Computed values

compound & symmetry & system & method & remark & result \\
\hline
monoclinic Ti₄Mo (100) surface & P2₁/m & t_film = 8.9 Å & r2SCAN meta-GGA & - & surface energy γ 2.18 J/m^2 \\
monoclinic Al₆As₅Sb & Pm & neutral V_{Al} defect (site 2 of 6), 24-atom host supercell & HSE06 hybrid DFT & doubtful & theoretical width of the largest electronic gap close to E_F 1.131 eV; total magnetization of the cell 0.250 Bohr magnetons; highest spin magnetic moment among all atomic sites 0.094 Bohr magnetons \\
rhombohedral Zr₂WMo₃ & R-3m & neutral W_{Mo} defect, 24-atom host supercell & r2SCAN meta-GGA & - & DOS within ~0.4 eV of E_F 0.536 states/eV per atom \\
trigonal TaW₃SSe₇ & P3m1 & - & r²SCAN+SOC & - & DOS within ~0.4 eV of E_F 0.193 states/eV per atom \\
monoclinic Rh₅NiIn₆ & P2/m & neutral V_{In} defect (next to 6 In, 1 Ni and 7 Rh), 24-atom cell, μ_i = μ_i(pure element) & TM & doubtful: it includes the strain energy of another functional's geometry & ΔE_f 2.69 eV \\
tetragonal Zn₂SiO₄ (100) surface & I-42m & t_film = 11.8 Å & HSE06 hybrid DFT & doubtful: it includes the strain energy of another functional's geometry & surface energy γ 0.91 J/m^2 \\
orthorhombic CdHg₃ZnSe₅ & Imm2 & neutral Zn_{Hg} defect (site 1 of 3), 30-atom host supercell & M05-2X & - & theoretical width of the largest electronic gap close to E_F 2.808 eV; theoretical energy separation between the highest filled and lowest empty states 2.808 eV \\
hexagonal ScCuIn & P6₃/mmc & Hf_{Sc} defect, site fraction 1/12 & SCAN+rVV10 & doubtful: it includes the strain energy of another functional's geometry & substitution energy 0.75 eV \\
orthorhombic Sr₃Zn₆Ga₃Pb₂Ge & Fmm2 & - & DFT-LDA & doubtful: it includes the strain energy of another functional's geometry & enthalpy of mixing ΔH_mix from the I4mm end members SrZn₂GaGe and SrZn₂GaPb 1.031 meV atom⁻¹ \\
tetragonal Cs₂MoOBr₅ (100) surface & I4mm & t_film = 15.0 Å & r²SCAN+D3(BJ) & - & ionization potential 5.95 eV \\
tetragonal Cu₂InAlTe₄ & I-4 & - & HISS+SOC & - & theoretical band gap 1.67 eV \\
TiNb3C2P2 & P3m1 & (11-20) surface, 8.1 Å film & r2SCAN meta-GGA & - & average nearest-neighbor distance ⟨d_NN⟩ 2.217 Å; z_max − z_min of the slab's atomic positions 7.063 Å; minimum nearest-neighbour distance 2.075 Å \\
triclinic Re₂SSe₂Te & P-1 & 2D slab, layer number N = 1 & HSE06+D3 & - & theoretical smallest valence-to-conduction band gap at the same k-point 2.042 eV \\
cubic MnCu₂Ga (110) surface & Fm-3m & t_film = 4.1 Å & HSE06 hybrid DFT & doubtful: it includes the strain energy of another functional's geometry & surface energy γ 1.10 J/m^2 \\
Ni2SeS3 & P-3m1 & sheet, 2 layers & rVV10 & - & DOS within ~0.2 eV of E_F 0.456 states/eV per atom \\
monoclinic Cd₃Hg₂Se₂Te₃ & Cm & - & PET-MAD-S 1.6 (machine-learned potential) & - & B_0 41 GPa \\